We ran r²SCAN+rVV10 on the reaction Hf* + 4 F* + 3 SiCl4(g) → HfFCl3(g) + 3 SiFCl3(g) at the added Hf atom (originally bonded to 6 F) on HfF4(100) with a single extra HfF4 formula unit (surface unit cell of 1.52 nm²) (remark: this method missed its lab check on which materials etch) and found that its energy change of the overall reaction per etched atom is 1.05 eV.

We ran RPBE//r²SCAN+rVV10 on the reaction Al* + 3 F* + 3 HCl(g) → Al vacancy + AlCl3(g) + 3 HF(g) at a top Al atom (originally bonded to 5 F) on α-AlF3(11-20) surface (surface unit cell of 1.39 nm²) (remark: r2SCAN+rVV10 missed its lab check on which materials etch) and found that its energy change of the overall reaction per etched atom is 2.85 eV.

When the reaction Al* + 3 F* + HNMe2(g) → Al vacancy + AlF2(NMe2)(g) + HF(g) at a top Al atom (originally bonded to 3 F and 3 O) on fluorinated α-Al2O3(0001) with 10.2×10¹⁴ F/cm² (after surface restructuring, in a cell of 1.37 nm²) is calculated with RPBE//r²SCAN+rVV10 (remark: r2SCAN+rVV10 missed its lab check on which materials etch; the starting site has a lower form; the surface has many rebuilt forms, and lower ones may exist), the energy change of the overall reaction per etched atom is 3.77 eV.

We ran rev-vdW-DF2//r²SCAN+rVV10 on the reaction Hf* + 4 F* + 2 CH3OH(g) → Hf vacancy + HfF2(OCH3)2(g) + 2 HF(g) at a top Hf atom (originally bonded to 5 F and 1 O) on amorphous HfO2 with 6.7 F per nm² (1.19 nm² cell) (remark: r2SCAN+rVV10 missed its lab check on which materials etch; one patch of a glass that a learned potential made; the surface is metastable, as it has a lower form) and found that its energy change of the overall reaction per etched atom is 4.16 eV.